DFT results

We ran r²SCAN+D3(BJ)-ATM on AgGaGeSe4 [#82] (remark: doubtful) and found that its directional harmonic mean hole mass ⟨1/mh*⟩⁻¹ is 1.247 m0.
When K2ScBiTe4 [#10] is calculated with LDA (remark: doubtful), the directional harmonic mean hole mass ⟨1/mh*⟩⁻¹ is 0.358 m0.
When LaGaSe2 [#26] is calculated with HISS, the directional harmonic mean hole mass ⟨1/mh*⟩⁻¹ is 0.338 m0, the Voigt–Reuss–Hill shear modulus is 40.65 GPa, the Hill Young's modulus EH is 101.0 GPa, the ν_VRH is 0.242, the longitudinal sound velocity vl (polycrystalline) is 4.409 km/s and the isotropic aggregate VS is 2.572 km/s.
We ran TASK on In2AlGaS2TeSe [#6] and found that its directional harmonic mean hole mass ⟨1/mh*⟩⁻¹ is 0.654 m0.
We ran PBEsol on Rb2SrPb2Se4 [C2/m] and found that its directional harmonic mean hole mass ⟨1/mh*⟩⁻¹ is 0.944 m0, its Voigt–Reuss–Hill shear modulus is 9.22 GPa, its Hill Young's modulus EH is 23.87 GPa, its ω_max(Γ) of the simulation cell is 176.6 cm⁻¹, its ν_VRH is 0.295 and its longitudinal sound velocity vl (polycrystalline) is 2.414 km/s.
We ran PBEsol on InGaAlP3 [P3m1] and found that its directional harmonic mean hole mass ⟨1/mh*⟩⁻¹ is 0.235 m0, its Voigt–Reuss–Hill shear modulus is 42.03 GPa, its Hill Young's modulus EH is 106.9 GPa, its second-order elastic constant C11 is 140.1 GPa and its second-order elastic constant C12 is 49.10 GPa.
We ran LDA on MgSiF6 [#225] (remark: doubtful) and found that its directional harmonic mean hole mass ⟨1/mh*⟩⁻¹ is 2.671 m0.
We ran PBEsol on LiSrSb [#129] (remark: doubtful) and found that its directional harmonic mean hole mass ⟨1/mh*⟩⁻¹ is 0.265 m0.